Simulation summary

| Formula | System | Functional | Remark | Result |
|---|---|---|---|---|
| amorphous In-Ga-Zn-O (In:Ga:Zn = 1:4:1) | O atom (bonded to 1 Ga and 2 Zn at 1.81 to 1.94 Å), defect-free, quenched sample 6 | r2SCAN meta-GGA | such values missed their lab check; a learned potential made the glass | ¹⁷O quadrupolar coupling constant C_Q 4.30 MHz; electric field gradient asymmetry parameter 0.19 |
| amorphous Ga-Zn oxide (Ga:Zn = 2:1) | O atom (bonded to 2 Ga and 1 Zn; 2.82 Å from the defect) at an O vacancy (charge 0; the missing O was bonded to 2 Ga and 1 Zn; nearest metals Ga at 1.4 Å, Ga at 1.5 Å, Zn at 2.1 Å, Zn at 3.1 Å and Ga at 3.1 Å) | r2SCAN meta-GGA | such values missed their lab check; a learned potential made the glass | ¹⁷O quadrupolar coupling constant C_Q 6.10 MHz; electric field gradient asymmetry parameter 0.17 |
| a-In<sub>2</sub>O<sub>3</sub> | O atom (bonded to 4 In; to 3 In without the defect; 2.72 Å from the defect) at an O vacancy (charge 0; the missing O was bonded to 3 In; nearest metals In at 1.9 Å, In at 2.0 Å, In at 2.3 Å, In at 2.5 Å and In at 3.4 Å) | r2SCAN meta-GGA | such values missed their lab check; a learned potential made the glass; it may ionize in a larger cell; includes a lasting rearrangement of the glass | ¹⁷O quadrupolar coupling constant C_Q 4.01 MHz; electric field gradient asymmetry parameter 0.39 |
| amorphous Ga2O3 | O atom (bonded to 3 Ga; 2.66 Å from the defect) at interstitial H (charge -1; as H on metal; nearest metals Ga at 1.5 Å, Ga at 2.6 Å, Ga at 2.6 Å, Ga at 2.7 Å and Ga at 3.4 Å) | HSE06 on r²SCAN geometries | such values missed their lab check; a learned potential made the glass; usually not the lowest form at this charge | ¹⁷O quadrupolar coupling constant C_Q 5.52 MHz |
| amorphous In-Ga oxide (In:Ga = 1:2) | O atom (bonded to 2 In and 2 Ga; 2.74 Å from the defect) at an O vacancy with one H 3.4 Å away (charge +1; as H on metal; the missing O was bonded to 1 In and 3 Ga; the metals nearest to the vacant site are Ga at 1.8 Å, Ga at 2.0 Å, Ga at 2.2 Å, In at 2.7 Å and Ga at 3.3 Å) | LAK on r²SCAN geometries | such values missed their lab check; a learned potential made the glass | ¹⁷O quadrupolar coupling constant C_Q -2.01 MHz |
| amorphous In-Zn oxide (In:Zn = 1:2) | O atom (bonded to 5 Zn at 2.05 to 2.36 Å), defect-free, quenched sample 3 | HSE06 on r²SCAN geometries | such values missed their lab check; a learned potential made the glass | ¹⁷O quadrupolar coupling constant C_Q -2.82 MHz |
| amorphous In-Ga-Zn-O (In:Ga:Zn = 4:1:1) | O atom (bonded to 2 In, 1 Ga and 1 Zn; 3.65 Å from the defect) at an O vacancy (charge +2; the missing O was bonded to 2 In and 1 Ga; nearest metals In at 2.5 Å, Ga at 2.6 Å, In at 2.6 Å, In at 3.2 Å and In at 3.5 Å) | LAK on r²SCAN geometries | such values missed their lab check; a learned potential made the glass; the sign means little, as η is near 1 | ¹⁷O quadrupolar coupling constant C_Q -1.66 MHz |
| amorphous gallium-zinc oxide (5:1 Ga:Zn) | O atom (bonded to 3 Ga; 2.35 Å from the defect) at interstitial H (charge -1; as H on metal; nearest metals Ga at 1.6 Å, Ga at 2.3 Å, Ga at 2.6 Å, Ga at 3.0 Å and Ga at 3.2 Å) | LAK on r²SCAN geometries | such values missed their lab check; a learned potential made the glass; usually not the lowest form at this charge | ¹⁷O quadrupolar coupling constant C_Q 5.23 MHz |
| amorphous In-Ga-Zn-O (In:Ga:Zn = 2:1:1) | O atom (bonded to 2 In and 1 Ga; 2.53 Å from the defect) at an O vacancy holding one H (charge +1; as H on metal; the missing O was bonded to 1 In, 2 Ga and 1 Zn; nearest metals Ga at 1.8 Å, Zn at 1.8 Å, In at 2.2 Å, Ga at 2.9 Å and In at 3.7 Å) | HSE06 on r²SCAN geometries | such values missed their lab check; a learned potential made the glass; the sign means little, as η is near 1 | ¹⁷O quadrupolar coupling constant C_Q 4.84 MHz |
| amorphous In-Ga-Zn-O (In:Ga:Zn = 2:3:1) | O atom (bonded to 2 Ga and 1 Zn at 1.84 to 2.03 Å), defect-free, quenched sample 5 | HSE06 on r²SCAN geometries | such values missed their lab check; a learned potential made the glass | ¹⁷O quadrupolar coupling constant C_Q 6.49 MHz |
| amorphous In-Ga-Zn oxide (In:Ga:Zn = 1:3:2) | O atom (bonded to 2 In, 1 Ga and 1 Zn; to 2 In and 1 Ga without the defect; 3.34 Å from the defect) at an O vacancy (charge 0; the missing O was bonded to 1 In and 2 Ga; nearest metals Ga at 1.6 Å, Ga at 1.8 Å, In at 2.5 Å, Ga at 3.0 Å and Zn at 3.2 Å) | LAK on r²SCAN geometries | such values missed their lab check; a learned potential made the glass | ¹⁷O quadrupolar coupling constant C_Q 3.61 MHz |
| amorphous In-Ga-Zn-O (In:Ga:Zn = 2:1:3) | O atom (bonded to 2 In and 2 Zn; 3.61 Å from the defect) at interstitial H (charge +1; as a hydroxyl; nearest metals Ga at 2.2 Å, Zn at 2.4 Å, Zn at 2.6 Å, Ga at 2.9 Å and In at 2.9 Å) | r2SCAN meta-GGA | such values missed their lab check; a learned potential made the glass | ¹⁷O quadrupolar coupling constant C_Q 3.09 MHz; electric field gradient asymmetry parameter 0.36 |
| amorphous In-Ga-Zn-O (In:Ga:Zn = 5:1:3) | O atom (bonded to 3 In and 1 Zn; 2.89 Å from the defect) at an O vacancy holding one H (charge +1; as H on metal; the missing O was bonded to 2 In and 2 Zn; nearest metals Zn at 1.8 Å, In at 2.2 Å, In at 2.2 Å, Zn at 2.9 Å and Zn at 3.5 Å) | LAK on r²SCAN geometries | such values missed their lab check; a learned potential made the glass | ¹⁷O quadrupolar coupling constant C_Q -2.02 MHz |
| amorphous gallium-zinc oxide (1:2 Ga:Zn) | O atom (bonded to 4 Zn; 2.96 Å from the defect) at an O vacancy (charge 0; the missing O was bonded to 1 Ga and 3 Zn; nearest metals Zn at 1.6 Å, Zn at 1.7 Å, Ga at 1.8 Å, Zn at 2.3 Å and Zn at 3.5 Å) | r2SCAN meta-GGA | such values missed their lab check; a learned potential made the glass | ¹⁷O quadrupolar coupling constant C_Q -1.55 MHz; electric field gradient asymmetry parameter 0.60 |
| amorphous gallium-zinc oxide (1:1 Ga:Zn) | O atom (bonded to 2 Ga and 1 Zn at 1.83 to 1.99 Å), defect-free, quenched sample 5 | HSE06 on r²SCAN geometries | such values missed their lab check; a learned potential made the glass | ¹⁷O quadrupolar coupling constant C_Q 4.85 MHz |
| amorphous InGaZnO4 | O atom (bonded to 1 In, 2 Ga and 1 Zn; 2.99 Å from the defect) at an O vacancy holding one H (charge -1; as H on metal; the missing O was bonded to 1 In, 1 Ga and 1 Zn; nearest metals Ga at 1.7 Å, Zn at 1.7 Å, In at 2.4 Å, Ga at 2.6 Å and In at 2.9 Å) | r2SCAN meta-GGA | such values missed their lab check; a learned potential made the glass; it may ionize in a larger cell; metals trap two of the electrons, and in HSE06 such forms are almost never as stable as charge +1 | ¹⁷O quadrupolar coupling constant C_Q 2.37 MHz; electric field gradient asymmetry parameter 0.84 |
| amorphous In-Ga-Zn-O (In:Ga:Zn = 10:1:1) | O atom (bonded to 3 In and 1 Zn; 3.14 Å from the defect) at an O vacancy holding one H (charge -1; as H on metal; the missing O was bonded to 4 In; nearest metals In at 2.0 Å, In at 2.0 Å, In at 2.5 Å, In at 2.5 Å and Zn at 3.4 Å) | LAK on r²SCAN geometries | such values missed their lab check; a learned potential made the glass; it may ionize in a larger cell; metals trap two of the electrons, and in HSE06 such forms are almost never as stable as charge +1 | ¹⁷O quadrupolar coupling constant C_Q 1.93 MHz |
| amorphous indium-zinc oxide (1:3 In:Zn) | O atom (bonded to 3 Zn; to 4 Zn without the defect; 1.65 Å from the defect) at interstitial H (charge +1; as a hydroxyl; nearest metals Zn at 2.4 Å, Zn at 2.5 Å, In at 2.6 Å, In at 2.9 Å and Zn at 2.9 Å) | LAK on r²SCAN geometries | such values missed their lab check; a learned potential made the glass; includes a lasting rearrangement of the glass | ¹⁷O quadrupolar coupling constant C_Q 3.49 MHz |
| amorphous In-Ga-Zn-O (In:Ga:Zn = 3:1:1) | O atom (bonded to 3 In and 1 Zn; 2.81 Å from the defect) at an O vacancy (charge 0; the missing O was bonded to 2 In, 1 Ga and 1 Zn; nearest metals Ga at 1.4 Å, In at 2.0 Å, In at 2.2 Å, Zn at 2.6 Å and Ga at 3.2 Å) | r2SCAN meta-GGA | such values missed their lab check; a learned potential made the glass; it may ionize in a larger cell | ¹⁷O quadrupolar coupling constant C_Q -2.28 MHz; electric field gradient asymmetry parameter 0.43 |
| amorphous indium-gallium oxide (2:1 In:Ga) | O atom (bonded to 2 In and 1 Ga at 1.90 to 2.22 Å), defect-free, quenched sample 8 | r2SCAN meta-GGA | such values missed their lab check; a learned potential made the glass | ¹⁷O quadrupolar coupling constant C_Q 2.77 MHz; electric field gradient asymmetry parameter 0.40 |
| amorphous indium-zinc oxide (2:1 In:Zn) | O atom (bonded to 2 In and 1 Zn; 3.17 Å from the defect) at interstitial H (charge -1; as H on metal; nearest metals In at 1.8 Å, In at 1.9 Å, In at 3.0 Å, In at 3.4 Å and Zn at 3.7 Å) | r2SCAN meta-GGA | such values missed their lab check; a learned potential made the glass; usually not the lowest form at this charge; includes a lasting rearrangement of the glass | ¹⁷O quadrupolar coupling constant C_Q 4.66 MHz; electric field gradient asymmetry parameter 0.38 |
| amorphous In-Ga-Zn-O (In:Ga:Zn = 3:2:1) | O atom (bonded to 1 In, 2 Ga and 1 Zn at 1.85 to 2.15 Å), defect-free, quenched sample 4 | HSE06 on r²SCAN geometries | such values missed their lab check; a learned potential made the glass | ¹⁷O quadrupolar coupling constant C_Q -3.24 MHz |
| amorphous In-Ga-Zn-O (In:Ga:Zn = 1:2:1) | O atom (bonded to 2 In and 2 Ga; 3.64 Å from the defect) at interstitial H (charge +1; as a hydroxyl; nearest metals Ga at 2.3 Å, In at 2.6 Å, Ga at 2.8 Å, Ga at 2.8 Å and Ga at 2.9 Å) | HSE06 on r²SCAN geometries | such values missed their lab check; a learned potential made the glass | ¹⁷O quadrupolar coupling constant C_Q 1.80 MHz |
| amorphous indium-gallium oxide (3:1 In:Ga) | O atom (bonded to 3 In and 1 Ga at 1.93 to 2.32 Å), defect-free, quenched sample 5 | HSE06 on r²SCAN geometries | such values missed their lab check; a learned potential made the glass | ¹⁷O quadrupolar coupling constant C_Q 2.79 MHz |